First-principles data

Task: estimate the GFN1-xTB (tight binding) result for ordered Ge0.25Si0.75 (#160) (-1.5% isotropic strain within the (0001) plane).
Answer: V/N 22.1 Å^3/atom